Computed values

GGA-PBEsol predicts that diffusion of the Si vacancy along the coincidence interface of tetragonal MoSi2(110) with Si-terminated 3C-SiC(111) (4:9 lattice match, 0.1° rotation, strains of -2% and -2.3% in SiC) (remark: the same calculation in r2SCAN missed its lab check; an idealized interface) has a migration barrier in the easiest direction minus the bulk's, plus the segregation energy of -0.14 eV.
r2SCAN+rVV10 gives diffusion of the Si vacancy along the coincidence interface of tetragonal MoSi2(110) with two sheets of graphene (graphene strained by 2.1% and 1.8% to fit a 4:13 surface-cell match at 13.9° rotation) (remark: the same calculation in r2SCAN missed its lab check; an idealized interface) a migration barrier in the easiest direction minus the bulk's, plus the segregation energy of -1.23 eV.
GGA-PBEsol gives diffusion of the Si self-interstitial along the coincidence interface of tetragonal MoSi2(110) with N-terminated wurtzite AlN(000-1) (4:9 lattice match, 0.1° rotation, strains of -2.8% and -3.1% in AlN) (remark: the same calculation in r2SCAN missed its lab check; an idealized interface) a migration barrier in the easiest direction minus the bulk's, plus the segregation energy of -3.91 eV.
r²SCAN gives Ir vacancy diffusion along the Σ3(112)[11̄0] symmetric tilt grain boundary in CsCl-type IrAl (remark: not checked against measurements) a migration barrier in the easiest direction minus the bulk's, plus the segregation energy of -0.59 eV.